Computed values

PBE run on rhombohedral Cu1 K5 Sb2 [R-3m, no. 166], Pb atom occupying a Cu lattice site, with 25% lead and +1.2% equibiaxial strain parallel to (0001) in the ordered crystal's frame finished: net spin moment of the cell = 1 μB, largest spin moment on one atom = 0.514 μB
r2SCAN run on rhombohedral Al1 O3 Y1 [R32, no. 155], Ge atom occupying an Al lattice site, on 1 of 8 sublattice sites finished: net spin moment of the cell = 1 μB, largest spin moment on one atom = 0.187 μB
HSE06 run on trigonal Ge5 Si3 [P3m1, no. 156], P atom occupying a Si lattice site (site 3 of 3), on 1 of 12 sublattice sites (remark: doubtful) finished: net spin moment of the cell = 0.459 μB, largest spin moment on one atom = 0.019 μB
mBJ run on rhombohedral K4 P2 Zn1 [R-3m, no. 166], neutral Zn vacancy, 28-atom supercell finished: net spin moment of the cell = 0.000 μB, largest spin moment on one atom = 0.000 μB
PBE+D3(BJ) run on HfZrSSe3 [P3m1], Bi substituting for Se (site 1 of 3), 1 in 12 (remark: doubtful) finished: net spin moment of the cell = 0.160 μB, largest spin moment on one atom = 0.031 μB
r2SCAN run on wulfenite (PbMoO4), neutral O vacancy, 24-atom supercell finished: net spin moment of the cell = 2 μB
PBE run on trigonal Mo1 S1 Te1 [P-3m1, no. 164], neutral antisite Te on the Mo sublattice, biaxial ε_∥ = +3%, (0001) plane in the ordered lattice's basis, cell size 24 atoms (remark: doubtful) finished: net spin moment of the cell = 0.016 μB
vdW-DF-C09 run on monoclinic Mg1 O4 Zn3 [Pm, no. 6], N atom occupying an O lattice site (site 3 of 4), 6.25% N substitution finished: net spin moment of the cell = 1 μB, largest spin moment on one atom = 0.509 μB
PBE run on monoclinic Al1 Ga3 In2 N6 [Pm, no. 6], neutral Ga vacancy (site 2 of 3), 24-atom supercell (remark: doubtful: the moment doesn't fit the electron count, so bands are partly filled on this k-mesh) finished: net spin moment of the cell = 1.749 μB, largest spin moment on one atom = 0.444 μB
PBEsol run on rhombohedral Li2 Nb1 O6 Ta1 [R3, no. 146], neutral Li vacancy (site 2 of 2), 40-atom supercell finished: net spin moment of the cell = 0.999 μB, largest spin moment on one atom = 0.085 μB
PBE+D3(BJ) run on hexagonal Ga1 In1 Te2 [P-6m2, no. 187], neutral Ga vacancy, 32-atom supercell (remark: doubtful) finished: net spin moment of the cell = 0.159 μB, largest spin moment on one atom = 0.009 μB
LDA run on Al1 N1, Cd atom occupying an Al lattice site, on 1 of 18 sublattice sites finished: net spin moment of the cell = 0.940 μB, largest spin moment on one atom = 0.114 μB